{"formula": "oxygen vacancy near the a-HfO2/a-Al2O3 interface", "case": "a-Al2O3 side, 0.5 Å from interface 2, local coordination 2 Al + 1 Hf", "xc": "HSE06", "remark": "one site in one model; a metastable level; a nearby site is lower; a lower state of another sort isn't counted; not converged with the cell's size; a lower structure may be missing; this method missed its lab check", "transition level above valence band of amorphous HfO2 (+2/+1) [eV]": 3.04, "transition level below conduction band of amorphous HfO2 (+2/+1) [eV]": 2.52, "transition level above valence band of amorphous Al2O3 (+2/+1) [eV]": 2.81, "transition level below conduction band of amorphous Al2O3 (+2/+1) [eV]": 2.63}
{"formula": "extra H atom at an interstitial site near the amorphous HfO2/amorphous SiO2 interface", "case": "site in a-SiO2 at 2.5 Å from interface no. 2, bound to 1 O in the +1 state and to 1 Si in the -1 state", "xc": "HISS", "remark": "one site in one model; a metastable level in HSE06; includes a wider rearrangement of the stack; the H stays a proton, with its electrons on the stack's own atoms; not converged with the cell's size; the same calculation in HSE06 missed its lab check", "transition level above valence band of amorphous HfO2 (0/-1) [eV]": 3.04}
{"formula": "interstitial Ag near the interface of amorphous HfO2 on amorphous In3GaZn2O8", "case": "0.5 Å into the amorphous In3GaZn2O8 from interface 2, bonded to 4 O at charge +3, bonded to 3 O + 1 Zn at charge +1", "xc": "HSE06", "remark": "one site in one model; the glass itself may hold the carrier; includes a wider rearrangement of the stack; this method missed its lab check", "transition level above valence band of amorphous HfO2 (+2/+1) [eV]": 0.89, "transition level below conduction band of amorphous HfO2 (+2/+1) [eV]": 4.67}